rev-vdW-DF2 predicts that an ordered monolayer of the alcohol C12H26O (R-OH → RO* + ½ H2, R = dodecyl) on (111) face of bare iridium (4.49 molecules/nm², 2 per cell) (remark: not checked against measurements; a thicker slab probably binds a little more strongly) has a reaction energy per molecule relative to the uncoated surface and gas-phase molecules (negative = favorable) of -0.96 eV and an energy change per unit area on reaction of the gas with the uncoated surface (negative if energy is released) of -4.3 eV/nm².